Calculated properties

| Formula | Symmetry | System | Functional | Remark | Result |
|---|---|---|---|---|---|
| rhombohedral AlIn4N4Sb | R3m | (0001) biaxial strain, ε = +1% | r²SCAN | - | strain normal to the (0001) plane -0.872 % |
| monoclinic Cu2GeMnS2Te2 | C2 | - | PBEsol | - | density of states within about 0.2 eV of the Fermi level 0.220 states/eV per atom; spin polarisation near the Fermi level 19.05 %; largest spin moment on one atom 3.965 μB |
| orthorhombic Mo3ReSn4W4 | Amm2 | (100) biaxial strain, ε = +1.5% | r²SCAN | - | longest distance from Re to its first shell of neighbours 3.191 Å; strain normal to the (100) plane -0.947 % |
| Ga4In3P5As2 | R3m | -3% biaxial strain in the (0001) plane | HSE06 | - | calculated smallest direct gap 1.027 eV |
| monoclinic CN5NbTaW4 | Pm | - | HSE06 | - | calculated band gap 0.00 eV |
| tetragonal CH4N2Se | P4/nmm | at a pressure of 2 GPa | GLLB-SC | - | electron effective mass 0.94 electron masses |
| trigonal Hf2SSe5Sn | P3m1 | (0001) biaxial strain, ε = +2% | PET-OMAD-S+D3(BJ) (machine-learned potential) | - | volume 23.3 Å³ per atom |
| tetragonal As2CoLuNi | P4/nmm | - | PBEsol | - | density of states within about 0.2 eV of the Fermi level 0.498 states/eV per atom |
| orthorhombic Au2BiIn | Amm2 | - | PET-OMat-S (machine-learned potential) | - | volume 24.9 Å³ per atom |
| Mg5ZrTa3 | C2/c | - | HSE06 | doubtful: it includes the strain energy of another functional's geometry | energy relative to the Imm2 order 0.654 meV/atom |
| PdO2F2 | P-1 | +2.4% biaxial strain in the (100) plane | rev-vdW-DF2 | - | energy relative to the unstrained cell 3.737 meV/atom; mean in-plane stress, positive in tension 2.234 GPa |
| Co5Cu3 | R-3m | +1.5% biaxial strain in the (0001) plane | PBEsol | - | volume 11.0 Å³ per atom |